First-principles data

ScCuZn (P-62m) by r²SCAN → nearest neighbours (Cu–Zn) 2.48 Å, nearest neighbours (Sc–Cu) 2.74 Å
RbTlIn₂Br₄ (P2/m) by r2SCAN+rVV10 → nearest neighbours (In–Br) 3.29 Å, nearest neighbours (Tl–Br) 3.33 Å, nearest neighbours (Rb–Br) 3.35 Å
PbPd2Pa2S6 (P-1) by r²SCAN → nearest neighbours (Pd–S) 2.43 Å, nearest neighbours (Pa–S) 2.67 Å, nearest neighbours (Pb–S) 2.98 Å
Y2Pd6P3 (P-62m) by r²SCAN → nearest neighbours (Pd–P) 2.33 Å, nearest neighbours (Y–Pd) 2.93 Å
EuFeOSe (Cmc21) by r²SCAN → nearest neighbours (Fe–O) 1.90 Å, nearest neighbours (Eu–O) 2.41 Å, nearest neighbours (Fe–Se) 2.56 Å
B3N3H3Br3 (Pnma) by r2SCAN+rVV10 → nearest neighbours (N–H) 1.01 Å, nearest neighbours (B–N) 1.42 Å, nearest neighbours (B–Br) 1.94 Å
brannerite-type MnV₂O₆ (C2/m) by r2SCAN+U → nearest neighbours (V–O) 1.67 Å, nearest neighbours (Mn–O) 2.08 Å
SrCu4Sn (F-43m) by r²SCAN → nearest neighbours (Cu–Cu) 2.59 Å, nearest neighbours (Cu–Sn) 3.05 Å, nearest neighbours (Sr–Cu) 3.05 Å